First-principles data

* O interstitial near the amorphous HfO2/amorphous InGaZn4O7 interface, in a-HfO2, 0.3 Å from interface 2, bonded to 1 O when q = +2 and to 1 Hf + 1 In + 1 Zn when q = -2: TASK (remark: one site in one model; includes a wider rearrangement of the stack; the defect moves or rebonds away from this site; not converged with the cell's size; its depth differs with its charge; the same calculation in HSE06 missed its lab check) thermodynamic transition level ε(+1/0) relative to the valence band maximum of amorphous InGaZn4O7 1.21 eV
* amorphous indium zinc oxide with an atomic In:Zn ratio of 1:1, Zn atom (with a share of the trapped electrons; neighbours O at 1.93, 2.04 and 2.14 Å; nearest metal In at 2.77 Å; 3.76 Å from the defect) at interstitial H (charge -1; as a hydroxyl; nearest metals Zn at 2.5 Å, Zn at 2.7 Å, In at 2.8 Å, In at 2.8 Å and In at 3.0 Å): LAK ΔSCF on r2SCAN geometries (remark: not checked against measurements; a learned potential made the glass; it may ionize in a larger cell; metals trap two of the electrons, and in HSE06 such forms are almost never as stable as charge +1; without the cell's charged background, about 0.2 eV higher per unit of positive charge) Zn 2p core-level shift (CLS) from the mean Zn binding energy in the pristine film 0.35 eV